First-principles data

We ran r²SCAN on HSE06 geometries on a vacancy on the arsenic sublattice adjacent to a nitrogen atom occupying an arsenic lattice site in gallium(III) arsenide (GaAs) (charge 0, spin 1/2, about C1 symmetry, nucleus: As with 4 Ga at 2.43 to 2.56 Å, 2.56 Å from the atom with the most spin) (remark: this charge is never the stable one; the isotropic part lacks core polarization; in a test radical the isotropic part was over 25% off the all-electron value) and found that its A_iso(⁷⁵As) is 164 MHz and its axial hyperfine interaction parameter b for ⁷⁵As (where A∥ = a + 2b) is 21.5 MHz.